DFT results

* CdS(110) (F-43m) covered by KNbO3(010) (Amm2): r2SCAN+rVV10 with HSE06 band edges valence band lineup (KNbO3 measured from CdS) -1.37 eV, conduction band lineup (KNbO3 measured from CdS) -0.188 eV
* ZnAl2O4(110) (Fd-3m) covered by Ag3PO4(110) (P-43n): r2SCAN+rVV10 with HSE06 band edges valence band lineup (Ag3PO4 measured from ZnAl2O4) 0.993 eV, conduction band lineup (Ag3PO4 measured from ZnAl2O4) -3.28 eV
* AlGaAs2(100) (P-4m2) [zincblende (110)] covered by KMgF3(100) (Pm-3m), lattice match 4: r2SCAN+rVV10 with HSE06 band edges valence band lineup (KMgF3 measured from AlGaAs2) -4.98 eV, conduction band lineup (KMgF3 measured from AlGaAs2) 3.07 eV
* R-3m Ca2Pt3O8(0001) on R-3m RbHoO2(0001): r2SCAN+rVV10 with HSE06 band edges (remark: 4f levels left out) valence band lineup (Ca2Pt3O8 measured from RbHoO2) -0.0348 eV, conduction band lineup (Ca2Pt3O8 measured from RbHoO2) -2.14 eV
* Fm-3m NaBr(100) on Fm-3m GeTe(100), fit 2: r2SCAN+rVV10 with HSE06 band edges valence band lineup (NaBr measured from GeTe) -2.63 eV, conduction band lineup (NaBr measured from GeTe) 2.43 eV
* SiGe(110) (F-43m) covered by MnF2(100) (P42/mnm): r2SCAN+rVV10 with HSE06 band edges valence band lineup (MnF2 measured from SiGe) -2.80 eV, conduction band lineup (MnF2 measured from SiGe) 1.01 eV
* Sr4P2O(001) (I4/mmm) covered by Ca3PN(100) (Pm-3m): r2SCAN+rVV10 with HSE06 band edges valence band lineup (Ca3PN measured from Sr4P2O) 1.47 eV, conduction band lineup (Ca3PN measured from Sr4P2O) 1.19 eV
* BaWO4(001) (I41/a) covered by ScVO4(101) (I41/amd): r2SCAN+rVV10 with HSE06 band edges valence band lineup (ScVO4 measured from BaWO4) 0.798 eV, conduction band lineup (ScVO4 measured from BaWO4) -1.28 eV
* Fm-3m LiI(100) on Fm-3m PbS(100): r2SCAN+rVV10 with HSE06 band edges valence band lineup (LiI measured from PbS) -0.873 eV, conduction band lineup (LiI measured from PbS) 3.65 eV
* P-3m1 MgO2H2(0001) on F-43m BeTe(111)B, fit 2: r2SCAN+rVV10 with HSE06 band edges valence band lineup (MgO2H2 measured from BeTe) -5.16 eV, conduction band lineup (MgO2H2 measured from BeTe) -1.00 eV
* Ba2ZnAs2(010) (Ibam) covered by KBr(110) (Fm-3m): r2SCAN+rVV10 with HSE06 band edges valence band lineup (KBr measured from Ba2ZnAs2) -3.87 eV, conduction band lineup (KBr measured from Ba2ZnAs2) 0.531 eV
* SnSe(100) (Pnma) covered by Li2Te(111) (Fm-3m): r2SCAN+rVV10 with HSE06 band edges valence band lineup (Li2Te measured from SnSe) -0.330 eV, conduction band lineup (Li2Te measured from SnSe) 1.61 eV
* BiGaO3(001) (Pcca) covered by ZnS(110) (F-43m), lattice match 2: r2SCAN+rVV10 with HSE06 band edges valence band lineup (ZnS measured from BiGaO3) 0.799 eV, conduction band lineup (ZnS measured from BiGaO3) 1.26 eV
* Cs2PtC2(10-10) (P-3m1) covered by Na2S(110) (Fm-3m): r2SCAN+rVV10 with HSE06 band edges valence band lineup (Na2S measured from Cs2PtC2) -2.71 eV, conduction band lineup (Na2S measured from Cs2PtC2) -0.638 eV
* AgYTe2(001) (P-421m) covered by RbBr(100) (Fm-3m): r2SCAN+rVV10 with HSE06 band edges valence band lineup (RbBr measured from AgYTe2) -2.61 eV, conduction band lineup (RbBr measured from AgYTe2) 1.31 eV
* GeSb2Te4(0001) (R-3m) covered by BaTiSi3O9(0001) (P-6c2): r2SCAN+rVV10 with HSE06 band edges valence band lineup (BaTiSi3O9 measured from GeSb2Te4) -3.31 eV, conduction band lineup (BaTiSi3O9 measured from GeSb2Te4) 1.53 eV